formula, space group, method, remark, result, observed
MgNiMnO4, Pmma, r²SCAN+U, -, computed Eg (direct) 2.69 eV, -
Ni2MoO5, P-1, r²SCAN+U, -, computed Eg (direct) 1.87 eV, -
KNa2MnGa2O6(OH)4, "P1, No. 1", HSE06, -, computed Eg (direct) 2.29 eV; computed band gap with SOC 2.23 eV, -
YMgAsS, P3m1, HSE06, -, computed Eg (direct) 3.09 eV; computed band gap with SOC 1.88 eV, -
Cu2MoO3, "Cm, No. 8", r2SCAN, -, computed Eg (direct) 0.05 eV, -
AsTeBr, "F-43m, No. 216", HSE06, -, computed Eg (direct) 1.77 eV, -
Cu3ZnO4, C222, r2SCAN, -, computed Eg (direct) 0.86 eV, -
Ru2P2S, "Pbcn, No. 60", r²SCAN+rVV10, -, computed Eg (direct) 0.37 eV, -
TbFeO3, "Pnma, No. 62", HSE06, 4f levels left out, computed Eg (direct) 3.62 eV; computed band gap with SOC 3.62 eV, -
YRu(BO3)2, "R-3, No. 148", HSE06, -, computed Eg (direct) 2.67 eV, -
BeB2C2, "Pnnm, No. 58", r2SCAN, -, computed Eg (direct) 2.76 eV, -
SrCaThTe4, "P2/m, No. 10", r²SCAN+rVV10, -, computed Eg (direct) 1.81 eV, -
CaBi2SiO6, Cmc21, r²SCAN+rVV10, -, computed Eg (direct) 3.33 eV, -
Zn3WO5, P3, r2SCAN, -, computed Eg (direct) 0.68 eV, -
AgBr, "F-43m, No. 216", HSE06, -, computed Eg (direct) 2.42 eV, "AgBr (phase not stated): smallest direct gap = 4.44 eV (4.2 K, exciton peak plus binding energy, optical absorption)"
CoMnO3(OH), "Pm, No. 6", HSE06, -, computed Eg (direct) 2.65 eV, -